First-principles data

- Re₂Ta₃GeSi₂ [Cmcm]: r²SCAN volumetric mass density 13.90 g cm⁻³, E_compound − E_competing phases 222 meV per atom, cohesive energy per atom 6.80 eV atom⁻¹, Fermi-level density of states 0.56 per eV per atom
- HgTl₂S₂ [Cmce]: rev-vdW-DF2 cell volume per atom 30.7 Å^3/atom
- BeSO₄ [P4̄3n]: r²SCAN volumetric mass density 2.00 g cm⁻³, E_compound − E_competing phases 14 meV per atom, cohesive energy per atom 4.99 eV atom⁻¹ [lab value: BeSO4 (α, tetragonal, I-4): density = 2.44 g/cm³]
- La₂OS [R3̄m]: PBE cell volume per atom 21.1 Å^3/atom
- KCu₄P₃O₁₂ [P1̄]: r²SCAN maximum on-site magnetic moment 0.71 μB, μ_0M_s 0.00 T, FM stabilisation energy against the most favourable competing order -10 meV per magnetic atom
- CrB-type CuZr: r²SCAN cell volume per atom 17.4 Å^3/atom
- NiCuTe₂O₈ [P2₁/c]: r²SCAN computed band gap 0.76 eV
- HfCdF₆ [Fm3̄m]: r2SCAN+U volumetric mass density 4.48 g cm⁻³, E_compound − E_competing phases 24 meV per atom
- B2 InY [Pm3̄m]: r²SCAN formation energy -0.60 eV atom⁻¹
- SnIn₄TeBr₄ [Imm2]: HSEsol cell volume per atom 31.1 Å^3/atom
- TaVO4 [Pnc2]: r2SCAN+rVV10 (remark: the magnetic order is undecided) magnetic moment 0.33 μB per atom
- SiCl3 [C2/m]: r2SCAN+D4 formation energy -1.37 eV atom⁻¹
- Bi₂O₃ [Cmc2₁]: r²SCAN formation energy -1.17 eV atom⁻¹ [lab value: Bi2O3 (P21/c): formation enthalpy = -137.1 kcal/mol (291 K)]
- InBiO₃ [Pnma]: HSE06+D3 computed band gap 3.77 eV
- AlNi₄Th [Cmmm]: r²SCAN volumetric mass density 9.49 g cm⁻³, E_compound − E_competing phases -18 meV per atom, cohesive energy per atom 5.21 eV atom⁻¹, Fermi-level density of states 0.64 per eV per atom
- CdHg₂CaF₆ [P4/nmm]: PBEsol volumetric mass density 7.26 g cm⁻³
- LiFeF4 [P-421m], transition: Néel: r2SCAN+U fit to orders, Monte Carlo T_N from exchange constants fitted to spin-configuration energies 95 K
- Mo₃Si₄N₉ [P6̄m2]: PBE computed band gap 0.00 eV
- FeOF [P6̄m2]: r2SCAN+U computed band gap 2.91 eV
- n = 2 Ruddlesden–Popper Ti₂Sr₃O₇: r²SCAN volumetric mass density 5.05 g cm⁻³, E_compound − E_competing phases -2 meV per atom
- Be₃B₁₄ [P1]: r2SCANh magnetic moment 0.00 μB per atom
- Mn₂BS₄ [Fd3̄m]: PBE maximum on-site magnetic moment 1.45 μB, μ_0M_s 0.36 T
- RhUB₄ [Cmmm]: r²SCAN (remark: the magnetic order is undecided) magnetic moment 0.37 μB per atom
- Li₅PO [Cmc2₁]: r2SCAN+rVV10 volumetric mass density 1.69 g cm⁻³, E_compound − E_competing phases 39 meV per atom, cohesive energy per atom 3.34 eV atom⁻¹